DFT results

Crystal; Space group; Method; Result; observed
Ge3Te4; R-3m; r²SCAN; bulk modulus 30 GPa; -
TlSbP2S6; P21; AMSET (on r2SCAN's bands); "mobility of electrons in the photodiode 3.8 cm²/(V s); mobility of holes in the photodiode 2.7 cm²/(V s)"; -
Hf4 N2 Zn1; #63; r²SCAN; magnetic moment 0.0 μB/atom; -
L21 ScNi₂In; -; r²SCAN; volume 15 Å³/atom; -
Ba2 Ir1 O6 Sn1; #225; r²SCAN; magnetic moment 0.1 μB/atom; -
Co3 Cu1 Sc2(0001); #166; r²SCAN; work function 3.1 eV; -
As1 In1 Se1; #36; r2SCAN+rVV10; volume 30 Å³/atom; -
Al2 O7 Si2; #15; HSE; "computed least direct gap 7.17 eV; density 3.18 g/cm³; energy above competing phases 19 meV/atom"; Al2 O7 Si2 (metakaolinite): density = 2.6 g/cm³ (298 K)